Calculated properties

## rhombohedral VMg2B4 (0001) [R-3m], sites: 1
RPA, on RPBE's structures results
adsorption energy of Cl in the RPA: -1.99 eV
adsorption energy of OH in the RPA: -2.07 eV
adsorption energy of Cl less that of OH in the RPA: 0.08 eV